Simulation summary

r²SCAN ΔSCF on r²SCAN+rVV10 geometries gives a surface Hf atom (bonded to 6 O, and to Br of the adsorbate; 1.3 Å below the adsorbate-free surface's top heavy atom; one of 2 alike) beside reacted Br2 (split into Br (on Hf) and Br (on O)) on clean (-111)-oriented monoclinic HfO<sub>2</sub> surface (coverage 0.76 per nm²) (remark: its lab check passed, but had no case like this; other products may be lower; less sure for a transition metal in a compound) a core-level Hf 4f7/2 binding-energy shift (relative to the substrate's own line) of 0.10 eV, an initial-state part of the Hf 4f7/2 shift (relative to the substrate's own line) of 0.10 eV and a final-state (screening) part of the Hf 4f7/2 shift (relative to the substrate's own line) of 0.00 eV.